crystal; space group; system; theory; remark; result
BeCu2PbTe4; #82; -; PET-MAD-S 1.6 (machine-learned potential); without LO-TO splitting; highest optical phonon frequency at Γ 407 cm⁻¹
Rb2Al2PbSn; P4mm; -; PBEsol; doubtful; "reflectance R at λ = 589 nm 55.05 %; optical constant k at λ = 589 nm 3.268"
TiMnAs; #189; magnetic ordering: UUD; PBEsol; -; "cell length a 6.332 Å; cell parameter along the c axis 3.489 Å; ρ 7.310 g/cc; average nearest-neighbor distance ⟨dNN⟩ 2.444 Å"
Y2ScInN4; #65; -; HLE17; -; calculated lowest direct bandgap 1.340 eV
InGaAl3Sb5; R3m; -3% biaxial strain in the (0001) plane; HSE06; -; calculated energy gap 1.05 eV
Sn3GeO8; #71; biaxially strained by -2.4% in the (001) plane; HSE06; -; "longest center-to-vertex distance in the O coordination polyhedron 2.082 Å; (001) out-of-plane strain 0.823 %"
CaLaY2Te4; P2/m; -; r2SCAN; -; "d_min(Y–first shell) 3.077 Å; longest center-to-vertex distance in the Y coordination polyhedron 3.134 Å"
C4H8N10O8; #2; biaxially strained by -0.8% in the (010) plane; ωB97X; -; calculated energy gap 8.57 eV
FeNiPt6; #139; -; PBEsol+SOC; -; "density of states within about 0.2 eV of the Fermi energy 1.006 states/eV per atom; maximum atom-resolved spin moment 3.095 μB; largest single-atom μ_orb (magnitude) 0.066 μB"
LiO2F; #138; -; rev-vdW-DF2; -; lowest optical phonon frequency at Γ (imaginary shown as negative) -30.50 cm⁻¹
Ca2Mg5Si3; #99; -; r2SCAN; -; "reflectance R at λ = 589 nm 47.90 %; index of refraction n for 589 nm light 3.968; optical constant k at λ = 589 nm 2.405; index of refraction n for 193 nm light 0.671; optical constant k at λ = 193 nm 1.940"
AgCu3Sn3; #107; -; HSE12s; -; V/N 19.1 A^3/atom